formula & symmetry & case & functional & remark & result \\
\hline
PbCd2ZnSe4 & Pm & -1.2% isotropic strain within the (001) plane & DFT (PBEsol) & without LO-TO splitting & highest-frequency Γ mode without LO–TO splitting 214 1/cm \\
HfTa3CN3 & Pm-3m & cell parameters taken from HfZr3CN3 & DFT-LDA & - & calculated band gap 0.00 eV \\
zincblende SiGe & - & under uniaxial strain of +2.25% in the [110] direction & DFT (PBEsol) & - & strain energy Es 4.583 meV per atom; σ_uniaxial (tensile > 0) 3.098 GPa \\
Ac4N2Te3 & C2/m & - & r²SCANh & - & calculated lowest direct bandgap 1.949 eV \\